Computed values

crystal & space group & case & theory & result \\
\hline
Co$_{5}$NiPt$_{2}$ & R3m, rhombohedral & - & PET-OMat-S (machine-learned potential) & elastic stiffness constant C$_{44}$ 80.94 GPa; Voigt-Reuss-Hill Poisson ratio ν$_{VRH}$ 0.292; longitudinal sound speed in the polycrystalline material 5.241 km s⁻¹; aggregate shear-wave velocity V$_{S}$ 2.839 km s⁻¹; Debye temperature derived from elastic moduli 407.9 K \\
BaCrSe$_{3}$ & Pm$\bar{3}$m, cubic & at the lattice parameters of BaMoSe$_{3}$ & r2SCAN & elastic stiffness constant C$_{44}$ 15.08 GPa; largest on-site spin moment 3.028 Bohr magnetons; Voigt-Reuss-Hill Poisson ratio ν$_{VRH}$ 0.342; longitudinal sound speed in the polycrystalline material 3.806 km s⁻¹; aggregate shear-wave velocity V$_{S}$ 1.864 km s⁻¹; Debye temperature derived from elastic moduli 211.5 K \\
Sc3Ni2Zn & P4/mmm & - & PET-OMat-S (machine-learned potential) & elastic stiffness constant C$_{44}$ 47.60 GPa; Voigt-Reuss-Hill Poisson ratio ν$_{VRH}$ 0.308; longitudinal sound speed in the polycrystalline material 5.264 km s⁻¹; aggregate shear-wave velocity V$_{S}$ 2.774 km s⁻¹; Debye temperature derived from elastic moduli 360.6 K \\
BaZnGa2In & I-4m2 & - & PET-MAD-S 1.6 (machine-learned potential) & elastic stiffness constant C$_{44}$ 40.52 GPa; Voigt-Reuss-Hill Poisson ratio ν$_{VRH}$ 0.228; longitudinal sound speed in the polycrystalline material 3.777 km s⁻¹; aggregate shear-wave velocity V$_{S}$ 2.241 km s⁻¹; Debye temperature derived from elastic moduli 257.2 K \\
Zr3Te & I-4 & - & PET-OMAD-S (machine-learned potential) & elastic stiffness constant C$_{44}$ 46.16 GPa; Voigt-Reuss-Hill Poisson ratio ν$_{VRH}$ 0.302; longitudinal sound speed in the polycrystalline material 4.853 km s⁻¹; aggregate shear-wave velocity V$_{S}$ 2.584 km s⁻¹; Debye temperature derived from elastic moduli 305.8 K \\
CsCuF$_{6}$ & R$\bar{3}$, rhombohedral & - & PET-MAD-S 1.6 (machine-learned potential) & elastic stiffness constant C$_{44}$ 0.75 GPa; Voigt-Reuss-Hill Poisson ratio ν$_{VRH}$ 0.356; longitudinal sound speed in the polycrystalline material 2.088 km s⁻¹; aggregate shear-wave velocity V$_{S}$ 0.988 km s⁻¹; Debye temperature derived from elastic moduli 129.3 K \\
RhSc$_{2}$V$_{3}$ & R$\bar{3}$m, rhombohedral & - & SevenNet-0 (machine-learned potential) & elastic stiffness constant C$_{44}$ 29.28 GPa; Voigt-Reuss-Hill Poisson ratio ν$_{VRH}$ 0.400; longitudinal sound speed in the polycrystalline material 5.458 km s⁻¹; aggregate shear-wave velocity V$_{S}$ 2.227 km s⁻¹; Debye temperature derived from elastic moduli 291.7 K \\
B$_{2}$C$_{8}$N$_{8}$Zn & P$\bar{3}$m1, trigonal & - & PET-MAD-S 1.6+D3(BJ) (machine-learned potential) & elastic stiffness constant C$_{44}$ 11.27 GPa; Voigt-Reuss-Hill Poisson ratio ν$_{VRH}$ 0.279 \\